Cs6CdZnBr10 (space group I-42m, tetragonal), biaxial ε∥ = +3%, (001) plane by PBE -> strain energy per atom 2.049 meV/atom, average in-plane normal stress (+ tensile, − compressive) 0.280 GPa
WMo2N3 (space group C2/m, monoclinic), uniaxial [001] strain of -1.2% by SevenNet-0 (machine-learned potential) -> strain energy per atom 3.134 meV/atom, uniaxial stress (+ tensile, − compressive) -8.037 GPa
SnGe (space group Imm2), +1.2% biaxial strain in the (100) plane by PET-MAD-S 1.6 (machine-learned potential) -> strain energy per atom 2.266 meV/atom, average in-plane normal stress (+ tensile, − compressive) 1.061 GPa
ordered Ga0.5Al0.5Sb (space group R3m, rhombohedral), biaxial ε∥ = +1.5%, (0001) plane by PBE -> strain energy per atom 4.126 meV/atom, average in-plane normal stress (+ tensile, − compressive) 1.476 GPa
YIn2N3 (space group Immm, orthorhombic), biaxial ε∥ = +0.8%, (001) plane by PET-OMat-S (machine-learned potential) -> strain energy per atom 1.859 meV/atom, average in-plane normal stress (+ tensile, − compressive) 2.678 GPa
tetragonal LaOF (space group P4/nmm, tetragonal), -3.6% strain along [110], no Poisson relaxation by PBEsol -> strain energy per atom 15.27 meV/atom, uniaxial stress (+ tensile, − compressive) -8.364 GPa
CdMnAsCl (space group R3m, rhombohedral), +2% equibiaxial strain in (10-10), other strain components zero by PET-OMat-S (machine-learned potential) (remark: not the ground state) -> strain energy per atom 4.528 meV/atom, average in-plane normal stress (+ tensile, − compressive) 1.277 GPa
MnFeGa2F10 (space group C2/m, monoclinic), biaxial ε∥ = +3%, (001) plane by PBE (remark: doubtful) -> strain energy per atom 8.638 meV/atom